Simulation summary

Crystal & Space group & Functional & Result \\
\hline
RhNi$_3$Y$_2$As$_4$ & P$\bar{4}$m2, #115 & r2SCAN & 4d-projected electron count per Y site in the occupied bands 2.2; occupied Y 4d band center relative to the Fermi level -3.25 eV; 3d-projected electron count per Ni site in the occupied bands 8.9; occupied Ni 3d band center relative to the Fermi level -2.42 eV; 4d-projected electron count per Rh site in the occupied bands 8.3; occupied Rh 4d band center relative to the Fermi level -2.92 eV \\
C$_{18}$H$_{17}$NO$_2$S & P2$_1$, #4 & r²SCAN+rVV10 & 2p-projected electron count per N site in the occupied bands 3.5; nitrogen 2p band centre (filled states only, valence band top at zero) -6.61 eV; 3p-projected electron count per S site in the occupied bands 4.0; sulfur 3p band centre (filled states only, valence band top at zero) -2.91 eV \\
NiZnP$_2$O$_7$ & P2$_1$/c, #14 & r²SCAN+U & 2p-projected electron count per O site in the occupied bands 5.1; oxygen 2p band centre (filled states only, valence band top at zero) -3.33 eV \\
ZnGdFrSe$_3$ & Cmcm, #63 & r²SCAN+rVV10 & 5d-projected electron count per Gd site in the occupied bands 1.9; 4f-projected electron count per Gd site in the occupied bands 7.1; gadolinium 4f band centre (filled states only, valence band top at zero) -4.32 eV; 3d-projected electron count per Zn site in the occupied bands 10; zinc 3d band centre (filled states only, valence band top at zero) -6.33 eV; 4p-projected electron count per Se site in the occupied bands 4.9 \\
GaNi$_3$Ca$_2$Si$_4$ & P$\bar{4}$m2, #115 & r2SCAN & 3p-projected electron count per Si site in the occupied bands 3.2; occupied Si 3p band center relative to the Fermi level -3.43 eV \\
Ba3AuIn3Ge2 & P-62m & r2SCAN & 5p-projected electron count per In site in the occupied bands 2.2; occupied In 5p band center relative to the Fermi level -2.46 eV; 4s-projected electron count per Ge site in the occupied bands 1.6; occupied Ge 4s band center relative to the Fermi level -7.65 eV; 4p-projected electron count per Ge site in the occupied bands 3.5; occupied Ge 4p band center relative to the Fermi level -1.42 eV \\
ZnAlF5·2H2O & Imma & r2SCAN & 1s-projected electron count per H site in the occupied bands 0.3; hydrogen 1s band centre (filled states only, valence band top at zero) -6.27 eV; 2p-projected electron count per F site in the occupied bands 5.7; fluorine 2p band centre (filled states only, valence band top at zero) -2.82 eV \\
PtYCa$_2$ & Amm2, #38 & r2SCAN & 4d-projected electron count per Y site in the occupied bands 2.2; occupied Y 4d band center relative to the Fermi level -2.28 eV; 5d-projected electron count per Pt site in the occupied bands 9.2; occupied Pt 5d band center relative to the Fermi level -3.57 eV \\